DFT results

SnSb2F8 [C2/m]; r²SCAN+rVV10; hole mass along an axis tilted 9° from [10$\bar{1}$] 1.4 m0; b-axis hole mass m$_h$,b 6.1 m0; hole effective mass m$_h$* at 30° from the (001) normal 13 m0
ordered Ba$_{0.375}$Sr$_{0.125}$Ca$_{0.5}$ [No. 139]; r²SCAN; total magnetic moment per atom 0.0 μB per atom
YIn$_2$GeTe$_4$ [No. 10]; r²SCAN+rVV10; Y 4d PDOS per atom integrated over occupied states 1.9; In 5s PDOS per atom integrated over occupied states 1.7; occupied In 5s band centre relative to E$_F$ -3.86 eV; In 5p PDOS per atom integrated over occupied states 1.4; Ge 4s PDOS per atom integrated over occupied states 1.9; occupied Ge 4s band centre relative to E$_F$ -7.30 eV
Ni6IrPt [P4/mmm]; r²SCAN; total magnetic moment per atom 0.8 μB per atom
Gd$_6$MoO$_{12}$ [No. 148]; r²SCAN shifted to the HSE06 gap; static index of refraction (electronic only) 2.14; high-frequency dielectric constant ε$_∞$ 4.58; index of refraction n for 589 nm light 2.21; Δn(λ → ∞) 0.043; birefringence value (Δn) at λ = 589 nm 0.044; reciprocal dispersive power 20
La3Pd2Sn7 [Cmmm]; r²SCAN; mean Bader charge on lanthanum atoms 1.45 e; mean Bader charge on palladium atoms -0.97 e; mean Bader charge on tin atoms -0.34 e
Nb$_2$Co$_6$B [No. 225]; r²SCAN; 4d-projected local density of states at the Fermi level per eV per niobium atom 0.14; 3d-projected local density of states at the Fermi level per eV per cobalt atom 0.60; 2p-projected local density of states at the Fermi level per eV per boron atom 0.065
Mo2FeCo3 [P63/mmc]; r²SCAN; Im ε$_{inter}$ at ħω = 3 eV 26; Im ε$_{inter}$ at ħω = 5 eV 8.7
RbCuCl3 [C2/c]; r²SCAN+rVV10 shifted to the HSE06 gap; computed optical absorption onset relative to E$_g$ 0.04 eV; energy at which direct absorption first reaches 10 per micrometre 3.00 eV; optical absorption coefficient for vertical transitions at a wavelength of 589 nm 0.00 per μm; ideal solar conversion efficiency of a 0.5 micron thick PV cell without phonon-assisted absorption 8.2 %
Mg$_2$FeRh$_4$Sn [No. 123]; r²SCAN (remark: metallic, and in good metals electrons carry most of the heat); bulk modulus divided by modulus of rigidity 1.84; compressional wave velocity 5.71 km s⁻¹; shear wave velocity 3.21 km s⁻¹; mean sound velocity v$_m$ 3.57 km s⁻¹; Θ$_D$ 434 K; minimum phonon thermal conductivity 1.1 W m-1 K-1
LiPbRu2O8 [C2/m]; r²SCAN; mean atoms-in-molecules (AIM) basin volume for Li 3.1 Å3; mean atoms-in-molecules (AIM) basin volume for Pb 21.1 Å3; mean atoms-in-molecules (AIM) basin volume for Ru 12.4 Å3; mean atoms-in-molecules (AIM) basin volume for O 16.4 Å3
Zr$_2$MnIr [No. 123]; r²SCAN; unsigned quadrupole coupling constant (QCC) of Mn 9.73 MHz; frequency of the uppermost Mn NQR line 2.92 MHz
CeNi4Al [Cmmm]; r²SCAN; μ_0M_s 0.049 T; P(E$_F$) 39 %
C$_{20}$H$_{28}$N$_2$O$_{10}$ [No. 2]; r²SCAN+rVV10; d$_{NN}$(H–O) 0.97 Å; d$_{NN}$(H–N) 1.01 Å; d$_{NN}$(C–H) 1.08 Å; d$_{NN}$(C–O) 1.22 Å; shortest C–C distance 1.38 Å
Cu$_6$FeSnS$_8$ [No. 216]; r²SCAN; density of states at the Fermi energy including spin-orbit interaction 0.55 per eV per atom
La$_2$Rh$_2$Ga [No. 71]; r²SCAN; worst-axis ρ$_{0λ}$ 22.3 ×10⁻¹⁶ Ω m²